Calculated properties

Compound  Space group  Case  Theory  Remark  Result
amorphous TiO2 with 4.1×10¹⁴ OH/cm²  -  reaction MoCl5 → MoCl4* + Cl* at a full inhibitor layer of aniline (bound by aniline + OH* → C6H6N* + H2O; 2.7 per nm²), less one molecule per cell,, lateral cell area 1.46 nm², under 10 Pa of gas  transition-state theory on optB88-vdW//r2SCAN+rVV10  not checked against measurements; one patch of a glass that a learned potential made; the product can fall back, so it assumes a further step that takes 1 s; with estimated vibrations  log10 of the net rate per site in s⁻¹, ignoring competing reactions (250 °C) -3.3; log10 of the net rate per site in s⁻¹, ignoring competing reactions (400 °C) -3.9; log10 of the net rate per site in s⁻¹, ignoring competing reactions (550 °C) -5.8
SiCl2 on Si-terminated C54-TiSi2(111)  -  -  detailed balance with unit sticking on RPBE//rev-vdW-DF2  the same calculation in rev-vdW-DF2 missed its lab check on binding energies  log10 of the desorption rate constant in s⁻¹ (200 °C) 4.2; log10 of the desorption rate constant in s⁻¹ (300 °C) 6.3; log10 of the desorption rate constant in s⁻¹ (400 °C) 7.8
bcc Mo Σ3 (111)[1-10] symmetric tilt grain boundary containing Fe solute  -  area per solute atom of 0.69 nm²  r²SCAN  this method missed its lab check  segregation energy from a substitutional site in bulk Mo (negative if bound) (most stable site) -0.83 eV
the reaction dmap* → CH3N(CH3)CH2C(CH3)O* + H* on Ni/Si-terminated NiSi(010) (axes b < a < c)  -  dmap: 1-dimethylamino-2-propoxide  r2SCAN+rVV10//rev-vdW-DF2  not checked against measurements  reaction energy (each species adsorbed separately) -0.41 eV
one Se atom on free-standing graphene with a six-atom hole (one ring)  -  where it lands  r2SCAN+rVV10  -  distance from the sheet's mid-plane 0.01 Å; Bader charge of Se 0.38 e; magnetic moment in the PAW sphere of Se 0.00 μB; shortest distance from the guest Se to the sheet's C 1.92 Å; largest displacement of an atom of the sheet 0.12 Å; net spin moment 0.00 μB
B13N2  R-3m, #166  -  optB88-vdW//rev-vdW-DF2  not checked against measurements; has imaginary modes; its phonons are doubtful  harmonic enthalpy of formation at 298 K (from α-boron and N2 gas at 1 bar) -0.235 eV/atom
β-Si3N4(0001) with surface densities of 6.0 nm⁻² for NH2 and 6.0 nm⁻² for NH  -  band of the antisymmetric C-H stretch of CH3 bonded to N (the highest in wavenumber of 3 such; one mode per cell) at the reacting site after the step N-H* + HfCp(NMe2)3 → N-Hf(C5H5)(NMe2)2* + HNMe2, in-plane cell area of 1.5 nm²  GGA-PBEsol  not checked against measurements; the product may have lower forms  infrared intensity (per cell, field normal to the surface) 0.2 km/mol
amorphous SiO2 with 4.1×10¹⁴ OH/cm²  -  reaction O-[C4H12NSi]* + HfI4 → O-HfI3* + [C4H12NSi]I at a full inhibitor layer of bis(dimethylamino)dimethylsilane (bound by SiMe2(NMe2)2 + H* → SiC4H12N* + C2H7N; 2.1 per nm²), A = 1.45 nm² per cell  r2SCAN+rVV10  one patch of a glass that a learned potential made; the slab has a lower form  reacting Si-I distance at the transition state 2.65 Å; reacting Hf-O distance at the transition state 2.24 Å; reacting Si-O distance at the transition state 2.01 Å; reacting Hf-I distance at the transition state 3.08 Å
clean m-HfO2(-111)  -  O atom (bonded to C, and to Hf of the surface) of intact adsorbed hexafluoroacetylacetone (enol), adsorbed at a surface density of 0.76 × 10¹⁴ per cm²  HSE06 ΔSCF on r2SCAN+rVV10 geometries  its lab check passed, but had no case like this; at best metastable, as a reacted form is lower  core-level O 1s binding energy (from the vacuum level of the adsorbate-free surface, calibrated to one measured line) 536.79 eV; core-level O 1s binding-energy shift (relative to the substrate's own line) 1.30 eV
reaction Ni(dmap)2* → Ni(CH3N(CH3)CH2C(CH3)O)(dmap)* + H* on Ni-terminated δ-Ni2Si(100) (axes b < a < c)  -  dmap: 1-dimethylamino-2-propoxide  optB88-vdW//rev-vdW-DF2  this method puts whole depositions too far uphill  reaction energy (each species adsorbed separately) -0.43 eV
diamond cubic Si  -  Ge_Si–Si_i center, charge +2, C2v symmetry, atom: the defect's Si, with 9 Si and 1 Ge as neighbours  HSE06 at r2SCAN's lattice  -  single-atom (Einstein) wavenumber (stiffest axis, with all other atoms held, 64-site cell, one k-point) 240 cm-1
the gas-phase dissociative ionization e⁻ + SiEt(OMe) → Si(OMe)⁺ + C2H5 + 2 e⁻  -  -  ωB97M-V//ωB97X-D3(BJ)  not checked against measurements  thermochemical threshold energy at 0 K 9.03 eV
dissociative electron ionisation of an isolated ZrH3Cl molecule into ZrH3⁺, atomic chlorine and 2 outgoing electrons  -  -  B2GP-PLYP-D3(BJ)//ωB97X-D3(BJ)  not checked against measurements  thermochemical threshold energy at 0 K 12.75 eV
amorphous In-Ga-Zn oxide (In:Ga:Zn = 3:1:2)  -  Zn atom (bonded to 4 O at 1.91 to 2.09 Å), defect-free, quenched sample 7  HSE06 on r2SCAN geometries  such values missed their lab check; a learned potential made the glass; the sign means little, as η is near 1  quadrupole coupling C_Q of ⁶⁷Zn -23.9 MHz
the gas-phase dissociative ionization e⁻ + W(C6H6)(CO)2 → W(CO)2 + C6H6⁺ + 2 e⁻  -  -  r2SCAN-D4//ωB97X-D3(BJ)  not checked against measurements  thermochemical threshold energy at 0 K 12.42 eV
ZrSi2  Cmcm  off-center Cu on Zr's site  LAK + defect scattering theory  not checked against measurements  residual resistivity in the dilute limit (averaged over directions) 40.1 μΩ cm per at.%